Au₅GaAl [No. 74] by r²SCAN -> resistivity–mean free path product along the worst axis 13.8 ×10⁻¹⁶ Ω m²
ordered Hf₀.₁₂₅Zr₀.₈₇₅ [No. 71] by r²SCAN -> L* value 81, CIELAB red-green coordinate a* 1, b* value 1, C* 2
CaFe₂As₂ [No. 139] by r²SCAN -> principal EFG component Vzz at the Ca site 0.57 ×10²¹ V/m², (Vxx − Vyy)/Vzz at the Ca site 0.23, magnitude of CQ(Ca) 0.564 MHz, highest zero-field quadrupole resonance frequency of the Ca nuclei 0.120 MHz, principal EFG component Vzz at the Fe site -3.12 ×10²¹ V/m², (Vxx − Vyy)/Vzz at the Fe site 0.99
ordered MnI₁.₅Cl₀.₅ [No. 12] by r2SCAN+U+rVV10 -> mean atoms-in-molecules (AIM) charge on Mn 1.28 e, mean atoms-in-molecules (AIM) charge on I -0.60 e, mean atoms-in-molecules (AIM) charge on Cl -0.75 e